{"compound": "p(2×2)-O/Ir(111) (0.25 ML, fcc hollow)", "system": "surface Ir atom (bonded to H and 9 Ir; 1.2 Å below the adsorbate-free surface's top heavy atom) beside reacted CH2 (split into CH (on Ir and O) and H (on Ir)), coverage = 0.98/nm2", "method": "r²SCAN ΔSCF on r²SCAN+rVV10 geometries", "remark": "other products may be lower", "BE(Ir 4f7/2) relative to the Fermi edge with single-line experimental calibration [eV]": 60.43, "binding energy offset of the iridium 4f7/2 photoemission peak from the substrate's own peak [eV]": -0.38, "ΔBE_initial(Ir 4f7/2) vs. substrate peak [eV]": -0.56, "final-state relaxation term in BE(Ir 4f7/2) − BE(substrate Ir 4f7/2) [eV]": 0.18}